| compound | symmetry | system | functional | remark | result |
|---|---|---|---|---|---|
| CdGe2N4Zn | Pc, #7 | - | GGA-PBEsol | - | volume per atom 12 A^3/atom |
| AlCoU | P-62m, #189 | Hg-for-Al substitution, substituted fraction x = 1/9 | GGA-PBEsol | - | average DOS within approximately ±0.4 eV of the Fermi level 1.605 states/eV per atom; near-E_F spin polarization 35.69 %; total magnetization of the cell 8.776 Bohr magnetons; maximum local spin moment 1.129 Bohr magnetons |
| NSnY2(11-20) surface | R-3m, #166 | d_slab = 7.0 Å | GGA-PBEsol | - | WF 3.0 eV |
| CoCuSn4(101) surface | P4/mmm, #123 | d_slab = 7.2 Å | HSE06 | doubtful: it includes the strain energy of another functional's geometry | surface energy per unit area 0.6 J/m^2 |
| MoAlN2 | P3m1 | - | r2SCAN+SOC | - | average DOS within approximately ±0.4 eV of the Fermi level 0.611 states/eV per atom |
| B2Fe4Nb | Cmmm, #65 | - | GGA-PBEsol | - | bulk modulus K 313 GPa |
| AgLa2Sc(110) surface | P4mm, #99 | d_slab = 10.0 Å | WC | - | WF 2.3 eV |
| Ni2Pt2ScZn | Imm2, #44 | - | PET-OMat-S (machine-learned potential) | - | volume per atom 15 A^3/atom |
| Cl6RbRu | R-3m, #166 | Br-for-Cl substitution, substituted fraction x = 1/24 | HSE06 | - | cell length a 10.06 Å; c lattice constant 8.509 Å; ⟨d_NN⟩ at the dopant site 2.425 Å; change in cell volume per atom 1.062 % |
| IrSn4 | P4/nbm, #125 | - | LDA | - | average DOS within approximately ±0.4 eV of the Fermi level 0.376 states/eV per atom |
| MoS7SeW3 | Pm, #6 | neutral W self-interstitial, relative to the pure elements, supercell of 24 atoms | mBEEF | doubtful: it includes the strain energy of another functional's geometry | formation energy E_f 4.5 eV |
| Ag2HgO4 | I41/a, #88 | Cd-for-Ag substitution, substituted fraction x = 1/8 | r²SCAN | - | total magnetization of the cell 1 Bohr magnetons; maximum local spin moment 0.203 Bohr magnetons |